According to r²SCAN+rVV10, Sc4SbTe3 [I4/mmm, no. 139] has a modulus of elasticity in shear of 37 GPa and a Young's modulus E of 95 GPa. According to r2SCAN, anti-Ruddlesden–Popper Ca4As2O [I4/mmm, no. 139] has a modulus of elasticity in shear of 46 GPa and a Young's modulus E of 111 GPa. According to r2SCAN, CaAgSn [P-6m2, no. 187] has a modulus of elasticity in shear of 34 GPa and a Young's modulus E of 83 GPa. According to r²SCAN+rVV10, HfZr2N4 [Cmcm, no. 63] has a modulus of elasticity in shear of 123 GPa and a Young's modulus E of 317 GPa.